Relaxed structures from a DFT study of Te on Sb's site at the Sb core of the 30° Shockley partial in AlSb (F-43m)

They can include metastable forms and reference structures, such as a clean host or a free molecule. Learned potentials proposed many of the starting structures, and made any amorphous part.

The defect in the dipole's cell (Al288Sb287Te, charge +1), relaxed in r2SCAN:
576
Lattice="23.3494 -21.4254 1.0394 22.1577 21.4254 -0.9375 0 0 17.4789" pbc="T T T"
Sb 13.611 10.252 -0.4
Al 16.155 11.133 -0.263
Al 31.296 11.127 -0.33
Sb 18.73 6.683 -0.212
Sb 26.311 6.668 -0.179
Al 28.827 7.55 -0.238
Al 21.261 7.562 -0.176
Sb 21.229 10.236 -0.19
Sb 28.79 10.226 -0.242
Al 23.753 11.12 -0.185
Sb 16.182 13.814 -0.234
Al 18.721 14.699 -0.156
Al 26.268 14.685 -0.179
Al 18.805 4.012 -0.14
Al 26.389 3.994 -0.119
Sb 23.752 13.796 -0.146
Sb 18.79 17.376 -0.063
Sb 26.292 17.361 -0.095
Al 24.005 0.434 0.039
Al 16.586 0.46 0.045
Al 21.327 18.284 -0.036
Sb 14.112 -0.471 0.136
Al 14.233 -3.133 0.291
Al 29.272 -3.119 0.252
Sb 31.912 -7.56 0.421
Sb 34.465 -3.909 0.415
Al 11.674 -6.948 0.501
Al 34.444 -6.612 0.523
Te 11.707 -4.229 0.511
Sb 9.117 -7.628 0.641
Al 6.627 -3.142 0.773
Al 37.026 -3.064 0.91
Sb 6.695 -0.455 0.934
Al 4.241 0.49 1.046
Sb 44.9 -0.461 1.167
Al 42.399 0.449 1.233
Sb 4.608 3.144 1.319
Sb 37.195 -0.404 1.367
Al 7.175 4.012 1.392
Sb 7.238 6.69 1.493
Al 37.579 4.078 1.616
Sb 37.619 6.742 1.656
Al 9.788 7.551 1.701
Sb 12.441 3.078 1.825
Sb 35.072 3.257 1.809
Al 32.586 7.611 1.804
Sb 32.566 10.276 1.833
Al 12.344 11.174 1.76
Sb 14.912 6.685 1.867
Sb 30.094 6.675 1.938
Sb 17.43 10.247 1.935
Sb 10.445 -0.66 1.994
Al 14.973 4.01 1.953
Al 30.161 3.998 2.004
Sb 22.527 6.67 2.017
Al 17.45 7.571 1.96
Al 25.049 7.552 2.007
Sb 25.011 10.226 1.996
Al 19.963 11.13 1.992
Al 27.528 11.106 1.953
Sb 19.977 13.807 2.032
Sb 27.513 13.779 1.988
Sb 32.742 -0.454 2.119
Sb 20.078 3.115 2.068
Sb 27.654 3.105 2.069
Al 22.602 3.998 2.081
Al 22.503 14.698 2.05
Sb 22.557 17.374 2.143
Al 25.077 18.284 2.119
Sb 25.304 -0.46 2.218
Al 20.244 0.449 2.242
Al 27.816 0.432 2.18
Sb 17.732 -0.447 2.293
Al 12.832 0.46 2.268
Sb 20.401 -18.297 2.396
Al 22.919 -17.389 2.358
Sb 22.991 -14.714 2.441
Al 22.994 -6.688 2.447
Sb 22.929 -4.015 2.373
Al 17.882 -3.117 2.396
Al 25.453 -3.13 2.379
Al 17.973 -13.809 2.506
Al 25.517 -13.823 2.451
Sb 17.979 -11.137 2.534
Sb 25.546 -11.146 2.481
Al 20.496 -10.25 2.483
Al 28.078 -10.26 2.529
Sb 20.473 -7.576 2.465
Sb 28.073 -7.583 2.499
Al 15.435 -6.718 2.546
Sb 15.37 -4.04 2.509
Sb 30.565 -4.012 2.479
Al 33.092 -3.078 2.532
Al 30.606 -6.688 2.581
Al 35.056 0.717 2.619
Sb 33.165 -11.178 2.689
Al 12.931 -10.295 2.67
Sb 12.925 -7.615 2.719
Sb 35.716 -7.554 2.74
Al 10.353 -3.241 2.694
Al 7.863 -6.772 2.856
Sb 7.866 -4.105 2.901
Al 38.265 -6.699 2.98
Al 8.149 0.459 3.01
Sb 38.325 -4.02 3.07
Al 40.887 -3.142 3.17
Sb 3.078 -0.46 3.239
Al 0.584 0.46 3.302
Sb 41.152 -0.472 3.399
Al 38.654 0.4 3.503
Sb 8.503 3.082 3.56
Sb 38.803 3.102 3.751
Al 11.079 3.916 3.945
Sb 11.075 6.618 3.916
Al 36.364 7.61 3.859
Al 33.869 4.175 4.005
Sb 33.828 6.816 3.996
Al 13.61 7.557 4.029
Sb 13.612 10.251 3.971
Al 31.304 11.125 4.04
Al 28.832 7.559 4.128
Sb 28.794 10.232 4.127
Al 16.152 11.139 4.109
Sb 16.173 13.822 4.14
Sb 16.258 3.118 4.179
Sb 31.426 3.104 4.176
Al 18.797 4.005 4.235
Al 26.389 3.993 4.248
Sb 18.726 6.678 4.16
Sb 26.318 6.668 4.188
Al 21.257 7.561 4.195
Sb 21.23 10.236 4.178
Al 23.755 11.123 4.185
Sb 23.763 13.801 4.222
Al 18.713 14.701 4.219
Al 26.283 14.693 4.193
Al 31.522 0.407 4.329
Sb 23.876 3.107 4.274
Sb 18.771 17.377 4.32
Sb 26.338 17.374 4.27
Al 21.306 18.283 4.341
Sb 21.537 -0.453 4.415
Sb 29.021 -0.463 4.41
Al 24.044 0.437 4.394
Al 16.416 0.458 4.448
Sb 24.164 -18.288 4.538
Al 21.66 -3.124 4.547
Al 19.145 -17.4 4.597
Al 26.698 -17.383 4.552
Sb 26.779 -14.708 4.64
Al 21.73 -13.823 4.634
Sb 24.258 -7.58 4.642
Sb 19.144 -4.018 4.58
Sb 26.73 -4.024 4.587
Al 29.257 -3.125 4.629
Sb 13.883 -0.461 4.573
Sb 19.213 -14.719 4.674
Al 29.318 -13.823 4.708
Sb 21.75 -11.145 4.666
Sb 29.359 -11.141 4.727
Al 16.721 -10.259 4.729
Al 24.274 -10.256 4.662
Sb 16.699 -7.587 4.722
Al 19.212 -6.691 4.65
Al 26.788 -6.697 4.67
Al 14.104 -3.126 4.685
Sb 14.211 -11.154 4.825
Al 31.899 -10.25 4.848
Sb 31.917 -7.556 4.79
Sb 34.484 -3.906 4.78
Al 11.615 -6.711 4.891
Al 34.452 -6.611 4.889
Sb 11.604 -4.011 4.903
Sb 9.124 -7.628 5.019
Al 6.701 -3.153 5.149
Sb 6.972 -0.473 5.249
Al 35.117 0.717 5.234
Al 37.067 -3.098 5.259
Al 4.439 0.459 5.378
Sb 44.819 -0.46 5.563
Al 42.32 0.451 5.64
Sb 37.432 -0.472 5.716
Sb 4.638 3.129 5.679
Al 7.193 4.005 5.743
Sb 7.248 6.686 5.85
Al 37.605 4.082 5.954
Sb 37.627 6.746 6.023
Sb 35.117 3.234 6.133
Al 9.794 7.552 6.063
Al 12.344 11.177 6.129
Sb 12.401 3.054 6.219
Sb 14.9 6.668 6.242
Al 32.578 7.621 6.208
Sb 32.564 10.281 6.216
Al 14.949 3.987 6.332
Al 30.148 4.002 6.341
Sb 30.087 6.678 6.308
Al 17.441 7.562 6.329
Sb 17.427 10.24 6.302
Al 27.527 11.103 6.324
Sb 20.085 3.117 6.435
Sb 27.644 3.104 6.439
Al 22.608 3.999 6.449
Sb 22.53 6.671 6.384
Al 25.051 7.551 6.373
Sb 25.01 10.224 6.365
Al 19.962 11.125 6.361
Sb 19.981 13.802 6.397
Sb 27.511 13.774 6.364
Al 22.507 14.697 6.415
Sb 32.962 -0.393 6.472
Sb 22.568 17.374 6.5
Al 25.089 18.288 6.474
Sb 17.764 -0.452 6.594
Sb 25.271 -0.464 6.61
Al 20.266 0.45 6.575
Al 27.772 0.431 6.581
Al 22.906 -17.388 6.732
Sb 22.922 -4.017 6.748
Sb 20.384 -18.295 6.77
Sb 22.985 -14.712 6.813
Al 25.511 -13.814 6.823
Sb 20.467 -7.574 6.841
Al 22.989 -6.69 6.821
Sb 15.382 -4.038 6.843
Sb 30.59 -3.989 6.843
Al 17.883 -3.122 6.757
Al 25.445 -3.133 6.752
Al 12.664 0.44 6.813
Al 17.977 -13.804 6.873
Sb 17.977 -11.132 6.908
Sb 25.546 -11.138 6.851
Al 28.081 -10.251 6.901
Al 20.494 -10.248 6.856
Sb 28.082 -7.572 6.868
Al 15.427 -6.712 6.906
Al 30.618 -6.672 6.948
Al 33.123 -3.042 6.889
Al 12.932 -10.299 7.012
Sb 12.926 -7.634 7.01
Sb 33.168 -11.178 7.056
Sb 35.712 -7.552 7.113
Al 7.859 -6.772 7.227
Al 10.363 -3.273 7.206
Sb 7.86 -4.111 7.316
Al 38.259 -6.694 7.362
Sb 38.307 -4.013 7.468
Sb 3.124 -0.453 7.532
Al 40.866 -3.131 7.554
Al 0.624 0.461 7.617
Al 7.999 0.493 7.563
Sb 10.368 -0.656 7.813
Sb 41.057 -0.454 7.822
Al 38.551 0.477 7.964
Sb 8.462 3.118 7.953
Sb 38.785 3.152 8.136
Al 36.361 7.612 8.228
Al 11.054 3.935 8.324
Al 33.868 4.052 8.348
Sb 11.066 6.631 8.289
Sb 13.612 10.254 8.339
Sb 33.853 6.724 8.354
Al 13.606 7.561 8.398
Al 31.289 11.131 8.41
Sb 16.28 3.119 8.544
Sb 31.391 3.131 8.533
Sb 18.732 6.687 8.528
Al 28.824 7.547 8.501
Sb 21.229 10.238 8.549
Sb 28.787 10.22 8.498
Al 16.155 11.134 8.477
Sb 16.184 13.815 8.505
Al 31.608 0.468 8.615
Sb 23.872 3.104 8.647
Al 18.806 4.016 8.6
Al 26.387 3.992 8.621
Sb 26.309 6.665 8.561
Al 21.262 7.564 8.563
Al 23.754 11.121 8.554
Sb 23.752 13.797 8.594
Al 18.723 14.7 8.584
Al 26.268 14.686 8.561
Sb 26.298 17.362 8.645
Sb 29.099 -0.453 8.744
Sb 18.793 17.376 8.677
Al 21.331 18.284 8.705
Sb 21.491 -0.452 8.797
Al 24.004 0.433 8.778
Al 16.578 0.465 8.785
Sb 24.174 -18.288 8.897
Al 26.709 -17.385 8.907
Al 21.649 -3.122 8.921
Sb 14.122 -0.483 8.875
Al 19.144 -17.393 8.976
Sb 19.211 -14.714 9.047
Sb 26.783 -14.71 8.999
Al 21.729 -13.82 9.007
Sb 21.753 -11.143 9.035
Al 24.277 -10.253 9.034
Sb 24.264 -7.577 9.01
Al 19.197 -6.688 9.023
Al 26.794 -6.691 9.037
Sb 19.134 -4.014 8.955
Sb 26.74 -4.016 8.954
Al 14.141 -3.163 9.038
Al 29.27 -3.12 8.991
Al 29.325 -13.833 9.07
Sb 29.36 -11.149 9.094
Al 16.707 -10.257 9.101
Sb 16.681 -7.582 9.092
Sb 14.191 -11.14 9.197
Al 31.898 -10.254 9.216
Sb 31.912 -7.56 9.16
Al 11.679 -6.87 9.241
Sb 34.465 -3.909 9.155
Al 34.444 -6.612 9.262
Sb 11.714 -4.239 9.251
Sb 9.133 -7.638 9.382
Al 6.638 -3.147 9.515
Al 37.026 -3.064 9.649
Sb 6.694 -0.455 9.674
Al 4.244 0.49 9.786
Sb 44.901 -0.461 9.907
Al 42.4 0.449 9.972
Sb 37.195 -0.404 10.106
Sb 4.607 3.145 10.059
Al 7.172 4.017 10.131
Sb 7.237 6.694 10.233
Al 37.578 4.08 10.357
Sb 37.618 6.744 10.397
Al 9.788 7.553 10.44
Sb 35.072 3.258 10.549
Al 32.585 7.61 10.543
Al 12.344 11.176 10.5
Sb 12.442 3.081 10.563
Sb 14.913 6.688 10.607
Sb 32.566 10.273 10.568
Sb 10.437 -0.664 10.738
Al 14.971 4.013 10.69
Al 30.16 3.996 10.743
Sb 30.093 6.673 10.677
Al 17.451 7.573 10.699
Al 25.048 7.553 10.746
Sb 17.43 10.249 10.675
Sb 25.011 10.226 10.735
Al 19.964 11.131 10.732
Al 27.528 11.107 10.69
Sb 27.517 13.78 10.726
Sb 20.078 3.116 10.807
Sb 27.653 3.104 10.809
Al 22.602 3.999 10.82
Sb 22.527 6.671 10.756
Sb 19.978 13.808 10.772
Al 22.505 14.699 10.789
Sb 32.742 -0.454 10.858
Al 27.815 0.431 10.919
Sb 22.563 17.375 10.884
Al 25.085 18.283 10.86
Sb 25.303 -0.461 10.958
Sb 17.735 -0.447 11.028
Al 20.244 0.449 10.981
Al 12.821 0.458 10.986
Sb 20.401 -18.296 11.135
Al 22.919 -17.389 11.097
Sb 22.928 -4.015 11.113
Al 17.882 -3.118 11.14
Al 25.452 -3.13 11.119
Sb 22.991 -14.714 11.18
Al 17.971 -13.807 11.246
Al 25.518 -13.822 11.19
Sb 25.546 -11.146 11.22
Al 20.493 -10.249 11.223
Sb 20.47 -7.575 11.203
Sb 28.072 -7.583 11.238
Al 22.992 -6.688 11.187
Sb 15.38 -4.032 11.233
Sb 30.564 -4.012 11.218
Sb 17.976 -11.135 11.272
Al 28.078 -10.26 11.268
Al 15.421 -6.708 11.287
Al 30.605 -6.688 11.32
Al 33.092 -3.078 11.271
Sb 33.166 -11.177 11.428
Al 12.932 -10.296 11.414
Sb 12.922 -7.63 11.447
Al 10.39 -3.277 11.356
Al 35.056 0.718 11.358
Sb 35.716 -7.553 11.479
Al 7.865 -6.762 11.575
Sb 7.884 -4.097 11.646
Al 38.266 -6.698 11.719
Al 8.161 0.464 11.739
Sb 38.326 -4.02 11.809
Al 40.888 -3.142 11.909
Sb 3.08 -0.46 11.979
Al 0.585 0.46 12.042
Sb 41.152 -0.472 12.138
Al 38.654 0.4 12.242
Sb 8.5 3.087 12.299
Sb 38.803 3.102 12.49
Al 36.364 7.61 12.603
Al 11.075 3.919 12.677
Al 33.869 4.175 12.745
Sb 11.075 6.62 12.655
Sb 33.828 6.816 12.735
Sb 13.612 10.252 12.71
Al 13.61 7.558 12.767
Al 16.152 11.14 12.849
Al 31.304 11.125 12.772
Sb 16.258 3.118 12.915
Sb 31.426 3.104 12.915
Sb 18.726 6.678 12.899
Sb 26.318 6.668 12.928
Al 21.257 7.561 12.934
Al 28.832 7.559 12.866
Sb 21.231 10.237 12.918
Sb 28.794 10.232 12.864
Al 23.756 11.124 12.924
Sb 16.173 13.823 12.88
Al 26.284 14.694 12.926
Sb 23.876 3.107 13.013
Al 18.797 4.005 12.973
Al 26.389 3.993 12.987
Sb 23.765 13.802 12.962
Al 18.713 14.701 12.959
Sb 26.347 17.375 13.015
Sb 29.021 -0.463 13.15
Al 24.044 0.437 13.134
Al 31.522 0.407 13.069
Sb 18.772 17.377 13.059
Al 21.306 18.283 13.079
Sb 21.538 -0.454 13.154
Al 16.417 0.458 13.179
Sb 24.164 -18.288 13.277
Al 19.145 -17.4 13.337
Al 26.699 -17.383 13.291
Sb 19.149 -4.019 13.322
Sb 26.73 -4.024 13.327
Al 21.663 -3.124 13.29
Sb 13.884 -0.463 13.294
Sb 19.213 -14.719 13.412
Sb 26.779 -14.708 13.379
Al 21.73 -13.823 13.373
Al 29.318 -13.822 13.448
Sb 21.75 -11.145 13.404
Al 24.275 -10.256 13.401
Sb 24.259 -7.58 13.38
Al 19.213 -6.692 13.391
Al 26.789 -6.698 13.409
Al 14.105 -3.127 13.398
Al 29.257 -3.125 13.369
Sb 29.358 -11.141 13.467
Al 16.72 -10.259 13.47
Sb 16.699 -7.588 13.455
Sb 31.917 -7.556 13.529
Sb 34.484 -3.906 13.519
Sb 14.211 -11.155 13.57
Al 31.899 -10.25 13.587
Al 11.615 -6.71 13.605
Al 34.451 -6.611 13.629
Sb 11.603 -4.009 13.627
Sb 9.124 -7.629 13.743
Al 6.712 -3.155 13.875
Al 37.067 -3.098 13.998
Sb 6.976 -0.474 13.979
Al 35.117 0.717 13.973
Al 4.442 0.458 14.117
Sb 44.82 -0.461 14.302
Al 42.321 0.451 14.379
Sb 4.638 3.128 14.418
Sb 37.432 -0.472 14.455
Al 7.193 4.006 14.48
Sb 7.248 6.686 14.591
Al 37.606 4.08 14.695
Sb 37.628 6.743 14.765
Al 9.794 7.552 14.802
Sb 35.117 3.234 14.873
Al 32.579 7.621 14.947
Al 12.344 11.177 14.869
Sb 12.399 3.056 14.955
Sb 14.9 6.667 14.981
Sb 30.087 6.68 15.047
Sb 17.427 10.239 15.042
Sb 32.563 10.283 14.952
Al 14.95 3.986 15.068
Al 30.149 4.003 15.081
Sb 22.53 6.671 15.124
Al 17.441 7.56 15.068
Al 25.051 7.551 15.112
Sb 25.01 10.225 15.105
Al 19.962 11.124 15.1
Al 27.528 11.102 15.06
Sb 19.98 13.801 15.136
Sb 27.509 13.775 15.102
Sb 32.962 -0.393 15.212
Sb 20.084 3.116 15.174
Sb 27.645 3.105 15.179
Al 22.608 3.999 15.189
Al 22.507 14.697 15.153
Sb 22.566 17.373 15.24
Al 25.086 18.288 15.21
Sb 17.763 -0.453 15.329
Sb 25.272 -0.464 15.349
Al 20.267 0.449 15.314
Al 27.773 0.432 15.321
Sb 20.384 -18.295 15.509
Al 22.906 -17.388 15.471
Sb 22.925 -4.018 15.489
Al 17.891 -3.121 15.497
Al 25.448 -3.132 15.493
Al 12.673 0.442 15.527
Sb 22.985 -14.712 15.552
Al 17.979 -13.806 15.612
Al 25.511 -13.814 15.562
Sb 17.98 -11.134 15.646
Sb 25.547 -11.138 15.59
Al 28.081 -10.251 15.641
Al 20.497 -10.25 15.595
Sb 20.471 -7.576 15.579
Sb 28.083 -7.572 15.608
Al 15.441 -6.723 15.646
Al 22.992 -6.69 15.56
Sb 15.381 -4.048 15.56
Sb 30.591 -3.989 15.583
Al 33.123 -3.043 15.628
Sb 12.927 -7.62 15.737
Al 30.618 -6.672 15.687
Sb 33.167 -11.178 15.796
Al 12.931 -10.298 15.756
Sb 35.712 -7.552 15.852
Al 7.859 -6.783 15.944
Al 10.338 -3.243 15.876
Al 38.259 -6.694 16.101
Sb 7.861 -4.12 16.064
Sb 38.306 -4.013 16.207
Al 40.865 -3.132 16.293
Sb 3.125 -0.453 16.27
Al 7.992 0.487 16.294
Al 0.624 0.461 16.357
Sb 10.377 -0.651 16.553
Sb 41.057 -0.455 16.561
Al 38.551 0.475 16.703
Sb 8.465 3.111 16.69
Sb 38.786 3.15 16.875
Sb 11.065 6.629 17.028
Al 36.362 7.611 16.967
Al 11.055 3.932 17.063
Al 33.868 4.052 17.087
Sb 33.853 6.726 17.093
Al 13.606 7.559 17.138
Sb 16.276 3.114 17.283
Sb 31.392 3.132 17.273
Al 31.608 0.468 17.355
Sb 23.873 3.105 17.387
Sb 21.491 -0.452 17.536
Sb 29.1 -0.453 17.484
Sb 24.174 -18.288 17.637
Al 26.709 -17.386 17.646
Al 19.145 -17.394 17.716
Sb 26.783 -14.711 17.739
Al 21.731 -13.821 17.746
Sb 24.266 -7.578 17.75
Sb 19.135 -4.015 17.694
Sb 26.742 -4.016 17.694
Al 21.652 -3.122 17.66
Sb 19.213 -14.715 17.786
Al 29.324 -13.834 17.81
Sb 21.755 -11.144 17.775
Sb 29.36 -11.149 17.834
Al 16.712 -10.264 17.84
Al 24.279 -10.253 17.773
Sb 16.69 -7.588 17.831
Al 19.206 -6.69 17.762
Al 26.796 -6.691 17.777
Sb 14.193 -11.139 17.937
Al 31.898 -10.255 17.956
